Within r2SCAN, Se-site Sn in sphalerite ZnSe is found to have a distance from the Sn atom to its nearest neighbour, Se (charge +4) of 2.76 Å, a displacement of the Sn atom from the lattice site (charge +4) of 1.69 Å, a distance from the Sn atom to its nearest neighbour, Zn (charge -1) of 2.46 Å and a displacement of the Sn atom from the lattice site (charge -1) of 0.05 Å.